Computed values

Q: What does DFT (r2SCAN) give for cubic Zr-Ni-Ru compound Zr2NiRu in Fm-3m?
A: The formation energy per atom is -0.48 eV per atom.

Task: estimate the strained cells' stresses (r2SCAN) result for chalcopyrite LiInTe2.
Answer: P-wave modulus M as provided to AMSET 42 GPa

Task: estimate the DFT (r2SCAN) result for rhombohedral NaScTe2 (sodium scandium telluride) in R-3m.
Answer: optical dielectric constant calculated with r2SCAN 7.89

Q: What does DFT (r2SCAN) give for Ti8N5 in P-4m2?
A: The r2SCAN resistivity of a square wire of width 8 nm at room temperature, including any spin-orbit correction is 69.6 micro-ohm cm, the Drude momentum relaxation time of electrons at room temperature in r2SCAN, with any spin-orbit coupling correction included is 10.9 fs, the phonon-limited electrical resistivity at 77 K from the Ziman formula is 4.66 micro-ohm cm, the ħω_p (r2SCAN, incl. any SOC correction) is 2.81 eV, the temperature coefficient of the phonon-limited resistivity at room temperature (r2SCAN, with any spin-orbit correction) is 0.446 % per K and the ρ_max/ρ_min over directions (r2SCAN, SOC-corrected where applicable) is 1.23.